First-principles data

Task: estimate the PW91 result for SnHfO4 (I41/a, no. 88).
Answer: calculated min. direct gap 3.160 eV

Task: estimate the HSE06 result for CsCuCl2 (Cmcm).
Answer: calculated min. direct gap 3.617 eV

Q: What does LDA give for ZnGePAs (I212121) (+2% uniaxial strain along [010])?
A: The calculated min. direct gap is 0.282 eV.

Q: What does PBEsol give for Ga6PAs5 (P3m1, no. 156)?
A: The calculated min. direct gap is 0.577 eV.